orthorhombic KGe3P3 (Pmc21, no. 26) by SevenNet-l3i5 (machine-learned potential) => B_0 17 GPa
cubic MoNb (Pm-3m, no. 221) by DFT-PBE => volumetric mass density 9.330 g/cc, average distance from each atom to its closest neighbor 2.795 Å, a-axis lattice constant 3.227 Å, mean bond length between the Nb site and its 8 nearest neighbours 2.795 Å
orthorhombic TiMnTlF7 (Cmcm, no. 63) by PBE+U => a-axis lattice constant 6.557 Å, lattice parameter b 10.95 Å, length of lattice vector c 8.169 Å
monoclinic HfGeSi4N8 (Pm, no. 6) by PET-OMat-S (machine-learned potential) => E_form -0.96 eV/atom
rhombohedral GeSb2Se4 (R-3m, no. 166), +1.5% biaxial (0001) strain at constant perpendicular cell length by DFT-PBEsol (remark: doubtful) => DOS within ~0.2 eV of E_F 0.347 states/eV per atom
trigonal ScAl2N3 (P3m1, no. 156), uniaxially strained by +1.5% along [1-100] by DFT-PBEsol => average electron effective mass 0.82 mₑ
cubic LaLiCs2Br6 (Fm-3m, no. 225), at the lattice parameters of Cs2LiLaCl6 by DFT-r2SCAN (remark: without LO-TO splitting) => maximum zone-center phonon frequency (no LO-TO splitting) 321 1/cm
monoclinic Ga2PAs (Pm, no. 6), +1.2% (010) biaxial strain by GFN1-xTB (tight binding) => strain energy 2.535 meV per atom, mean in-plane stress σ_∥ (positive = tensile) 1.469 GPa